First-principles data

Crystal  System  Theory  Remark  ¹⁷O quadrupole coupling constant (C_Q) [MHz]
amorphous InGaZnO4 of low density (5.53 g/cm³)  O atom (bonded to 2 In and 1 Ga; 3.83 Å from the defect) at an O vacancy (charge +2; the missing O was bonded to 2 In, 1 Ga and 1 Zn; nearest metals Ga at 2.0 Å, Zn at 2.0 Å, In at 2.2 Å, In at 2.7 Å and In at 2.8 Å)  HSE06 on r2SCAN geometries  such values missed their lab check; a learned potential made the glass  4.60